* Si$_{2}$Se (Pmmn, No. 59): optB86b-vdW crystallographic density D$_{x}$ 3.40 g/cc, decomposition energy (negative if stable) 135 meV/atom
* Th$_{2}$Mg$_{3}$Cd (21$\bar{3}$0) surface (P6$_{3}$/mmc, No. 194): r²SCAN+rVV10 workfunction 3.6 eV